Q: What does r2SCAN+SOC give for Mg2La2Ag2Si3Ge [C2]?
A: The N(E) within ~0.2 eV of E_F is 0.401 states/eV per atom.

Task: estimate the r2SCAN meta-GGA result for ZrTiSi2 [Pmn21].
Answer: ΔH_f -0.88 eV/atom

Q: What does rVV10 give for ordered SnS₀.₅Te₁.₅ [P3̄m1, no. 164] (with the lattice vectors of Mo₂STe₃) (remark: without LO-TO splitting)?
A: The maximum zone-center phonon frequency (no LO-TO splitting) is 344 cm-1.

Task: estimate the DFT (PBEsol) result for Ni₂CuAl₃ [P3̄m1, no. 164] (remark: without LO-TO splitting).
Answer: maximum zone-center phonon frequency (no LO-TO splitting) 338 cm-1

Task: estimate the MS-B86bl result for η-trimanganese dinitride.
Answer: magnetization M 0.00 μB per atom

Q: What does PET-OMAD-S (machine-learned potential) give for CdPb₅Se₆ [C2/m, no. 12]?
A: The cell volume per atom is 27.4 Å3/atom.

Q: What does r2SCAN+D3(BJ)-ATM give for TeSe₃O [P1, no. 1] (ε_biax = -1% in the (010) plane)?
A: The strain energy E_s is 0.371 meV/atom and the average in-plane stress (tensile positive) is -0.225 GPa.

Q: What does SevenNet-0 (machine-learned potential) give for KAgZn₃SO₃ [Cm, no. 8] (remark: doubtful: the cell and its end members may not have kept one structure)?
A: The enthalpy of mixing ΔH_mix from the Cm end members KAgZn₃O₄ and KAgZn₃S₄ is 28.72 meV/atom.

Q: What does HSE06 hybrid DFT give for LaScCu₂O₂Te₂ [P4mm, no. 99]?
A: The cell volume per atom is 18.8 Å3/atom.

Task: estimate the HSE06 hybrid DFT result for ordered Ga₀.₈Al₀.₂P [I4̄, no. 82].
Answer: calculated bandgap energy 2.30 eV

Task: estimate the WC result for MgTaCo₂ [P4/mmm, no. 123].
Answer: magnetization M 0.24 μB per atom

Q: What does HISS+SOC give for HfTaW [Imma, no. 74]?
A: The N(E) within ~0.2 eV of E_F is 0.972 states/eV per atom.

Task: estimate the r2SCAN meta-GGA result for SrSn2Bi [P4/mmm].
Answer: N(E) within ~0.2 eV of E_F 0.560 states/eV per atom

Q: What does DFT (PBEsol) give for LaRuIrB₂ [I4̄m2, no. 119]?
A: The ΔH_f is -0.59 eV/atom.

Q: What does DFT (PBEsol) give for barium metastannate [Imma, no. 74]?
A: The ΔH_f is -2.30 eV/atom.

Q: What does PET-MAD-S 1.6 (machine-learned potential) give for Y₃Ag₂AuCu₃In₃ [Imm2, no. 44]?
A: The cell volume per atom is 19.7 Å3/atom.

Task: estimate the Stillinger-Weber (force field) result for ordered Hg₀.₈Zn₀.₂S₀.₄Se₀.₆ [Imm2, no. 44].
Answer: G_VRH 22.37 GPa, Young's modulus (Voigt–Reuss–Hill average) 59.81 GPa, VRH Poisson's ratio 0.337, speed of sound (longitudinal, polycrystalline) 3.476 km/s, aggregate shear-wave velocity V_S 1.723 km/s and Debye temperature (elastic) 194.9 K

Q: What does MACE-MPA-0 (machine-learned potential) give for TiAgAu [I4mm]?
A: The G_VRH is 46.55 GPa, the Young's modulus (Voigt–Reuss–Hill average) is 125.8 GPa, the elastic stiffness c11 is 160.4 GPa, the elastic stiffness c12 is 145.4 GPa, the elastic stiffness c13 is 102.6 GPa and the elastic stiffness c33 is 245.2 GPa.

Task: estimate the r2SCAN meta-GGA result for V3Cr2W7 [Immm] (+2.4% biaxial strain in the (100) plane).
Answer: wavenumber of the lowest-lying optical phonon at the Brillouin zone centre (negative if imaginary) 113.0 cm-1

Task: estimate the HSE06 hybrid DFT result for Sc3GaN4 [I4/mmm].
Answer: calculated direct band gap 1.622 eV

Q: What does HSE06 hybrid DFT give for Pb₂AlTaO₆ [Fm3̄m, no. 225] (with the lattice vectors of Ba₂AlTaO₆)?
A: The calculated direct band gap is 3.787 eV.

Q: What does OFR2 give for HfAgGa2 [P4/mmm]?
A: The N(E) within ~0.2 eV of E_F is 0.312 states/eV per atom and the average v_F is 7.282 10⁵ m/s.

Task: estimate the DFT (PBEsol) result for CaRhNiGa₂ [I4̄m2, no. 119].
Answer: calculated bandgap energy 0.00 eV

Q: What does HSE06 hybrid DFT give for bismuth oxytelluride [I4/mmm, no. 139] (ε_biax = -1.6% in the (001) plane)?
A: The wavenumber of the lowest-lying optical phonon at the Brillouin zone centre (negative if imaginary) is 40.82 cm-1.

Q: What does HSE06 hybrid DFT give for ordered Ba₀.₅Sr₀.₅CuP [P3̄m1, no. 164] (remark: doubtful)?
A: The calculated direct band gap is 1.004 eV.

Q: What does PET-OMat-S (machine-learned potential) give for LaAgGa₂Al [I4̄m2, no. 119]?
A: The wavenumber of the lowest-lying optical phonon at the Brillouin zone centre (negative if imaginary) is 58.38 cm-1.

Q: What does r2SCAN+rVV10 give for BaNiRhP₂ [I4̄m2, no. 119]?
A: The ΔH_f is -0.96 eV/atom.

Task: estimate the CHGNet 0.3.0 (machine-learned potential) result for bismuth iron oxide [Pm, no. 6] (remark: not the ground state).
Answer: wavenumber of the lowest-lying optical phonon at the Brillouin zone centre (negative if imaginary) 66.83 cm-1

Q: What does rVV10 give for SbAlSe₃ [R3m, no. 160]?
A: The cell volume per atom is 25.0 Å3/atom.

Task: estimate the rVV10 result for PbBrI [R3̄m, no. 166].
Answer: cell volume per atom 38.9 Å3/atom

Q: What does r2SCAN meta-GGA give for Ru₃Ir [Pmm2, no. 25] (with the lattice vectors of Ru₃Ni)?
A: The λ_ep is 0.382 and the mean free path of electrons at 300 K is 9.879 nm.

Task: estimate the r2SCAN+D3(BJ) result for Zr2SnSe5Te [Cm].
Answer: ΔH_f -1.10 eV/atom